A titanium-on-aluminum substitution (Ti<sub>Al</sub>) in AlN (aluminum nitride) (net spin 0 μB at charge +1 and 1 μB at charge 0) was studied in DD-r²SCAN (remark: such values missed their lab check), where its full width at half maximum of the emission band at 0 K for electron capture at charge +1 equals 0.65 eV and its emission FWHM at 0 K for hole capture in charge state 0 equals 0.63 eV.

A cobalt-on-aluminum substitution (Co<sub>Al</sub>) in rhombohedral lanthanum aluminate (net spin 2 μB at charge 0 and 3 μB at charge -1, in a metastable form at charge 0) was studied in HSE06 (remark: a lower electronic state was found; such values missed their lab check), where its full width at half maximum of the emission band at 0 K for electron capture at charge 0 equals 0.64 eV and its emission FWHM at 0 K for hole capture in charge state -1 equals 0.59 eV.

Within HSE06, a calcium-on-gallium substitution complexed with a phosphorus-on-nitrogen substitution (Ca<sub>Ga</sub>–P<sub>N</sub>) in GaN (gallium nitride) (net spin 1 μB at charge +2 and 0 μB at charge +1, in a metastable form at charge +2) (remark: it has rearranged away from the named sites; one charge is never the lowest (negative U); such values missed their lab check) is found to have a full width at half maximum of the emission band at 0 K for electron capture at charge +2 of 0.45 eV.

Mo on Sn's site in rutile SnO2 in P42/mnm (net spin 1 μB at charge +1 and 2 μB at charge 0) was studied in DD-r²SCAN (remark: such values missed their lab check), where its emission FWHM at 0 K for hole capture in charge state 0 equals 0.58 eV.

Within DD-r²SCAN, P on O's site in beta-Ga2O3 in C2/m (on the O site with 3 Ga neighbours at a mean 1.87 Å, net spin 1 μB at charge +2 and 0 μB at charge +1, in a metastable form at charge +2) (remark: one charge is never the lowest (negative U); the host also self-traps holes; such values missed their lab check) is found to have an emission FWHM at 0 K for hole capture in charge state +1 of 0.50 eV.

An iridium-on-gallium substitution (Ir<sub>Ga</sub>) in GaAs (gallium arsenide) (net spin 2 μB at charge 0 and 3 μB at charge -1) was studied in HISS (remark: the spin is unsure; such values missed their lab check), where its full width at half maximum of the emission band at 0 K for electron capture at charge 0 equals 0.12 eV and its emission FWHM at 0 K for hole capture in charge state -1 equals 0.12 eV.

P on C's site next to Sc on Si's site in 4H-SiC in P63mc (on the quasi-cubic site of C and the quasi-cubic site of Si, net spin 1 μB at charge +1 and 0 μB at charge 0) was studied in HSE06 (remark: such values missed their lab check), where its full width at half maximum of the emission band at 0 K for electron capture at charge +1 equals 0.41 eV.

An iron-on-boron substitution (Fe<sub>B</sub>) in c-boron nitride (net spin 0 μB at charge +1 and 1 μB at charge 0, in a metastable form at charge 0) was studied in HSE06 (remark: a lower electronic state was found; such values missed their lab check), where its full width at half maximum of the emission band at 0 K for electron capture at charge +1 equals 0.52 eV and its emission FWHM at 0 K for hole capture in charge state 0 equals 0.54 eV.

Within HSE06, a germanium-on-silicon substitution complexed with a phosphorus-on-silicon substitution (Ge<sub>Si</sub>–P<sub>Si</sub>) in β-silicon nitride (net spin 1 μB at charge -2 and 0 μB at charge -3) (remark: it has rearranged away from the named sites; one charge is never the lowest (negative U); the pair isn't bound at some charges; such values missed their lab check) is found to have an emission FWHM at 0 K for hole capture in charge state -3 of 0.64 eV.

Within HISS, a cobalt-on-yttrium substitution (Co<sub>Y</sub>) in C-type yttrium oxide (on the Y site with 6 O neighbours at a mean 2.28 Å, net spin 6 μB at charge +2 and 5 μB at charge +1, in a metastable form at charge +1) (remark: the same atoms are lower as another defect; the spin is unsure; a lower electronic state was found; such values missed their lab check) is found to have a full width at half maximum of the emission band at 0 K for electron capture at charge +2 of 0.57 eV.

Within r2SCAN, a germanium-on-lanthanum substitution (Ge<sub>La</sub>) in hexagonal lanthanum oxide (net spin 1 μB at charge 0 and 0 μB at charge -1, in a metastable form at charge 0) (remark: one charge is never the lowest (negative U); such values missed their lab check) is found to have a full width at half maximum of the emission band at 0 K for electron capture at charge 0 of 0.52 eV.

Within DD-r²SCAN, a mercury-on-gallium substitution (Hg<sub>Ga</sub>) in GaP (gallium phosphide) (net spin 1 μB at charge 0 and 0 μB at charge -1) (remark: depends on the cell's size; such values missed their lab check) is found to have a full width at half maximum of the emission band at 0 K for electron capture at charge 0 of 0.11 eV and an emission FWHM at 0 K for hole capture in charge state -1 of 0.09 eV.

Within HSE06, As on Si's site next to C on O's site in alpha-quartz SiO2 in P3221 (net spin 0 μB at charge +1 and 1 μB at charge 0) (remark: it has rearranged away from the named sites; the same atoms are lower as another defect; such values missed their lab check) is found to have a full width at half maximum of the emission band at 0 K for electron capture at charge +1 of 0.67 eV and an emission FWHM at 0 K for hole capture in charge state 0 of 0.66 eV.

A rhodium-on-hafnium substitution (Rh<sub>Hf</sub>) in HfZrO<sub>4</sub> (HZO) in No. 7 (net spin 2 μB at charge +1 and 1 μB at charge 0) was studied in r2SCAN (remark: such values missed their lab check), where its full width at half maximum of the emission band at 0 K for electron capture at charge +1 equals 0.47 eV.

A silver-on-magnesium substitution (Ag<sub>Mg</sub>) in MgO (magnesium oxide) (net spin 2 μB at charge +1 and 1 μB at charge 0) was studied in HISS (remark: such values missed their lab check), where its full width at half maximum of the emission band at 0 K for electron capture at charge +1 equals 0.73 eV and its emission FWHM at 0 K for hole capture in charge state 0 equals 0.65 eV.

Within DD-r²SCAN, an iron interstitial defect (Fe<sub>i</sub>) in monoclinic hafnium oxide (net spin 2 μB at charge 0 and 1 μB at charge -1) (remark: a lower electronic state was found; the host also self-traps holes; such values missed their lab check) is found to have an emission FWHM at 0 K for hole capture in charge state -1 of 0.42 eV.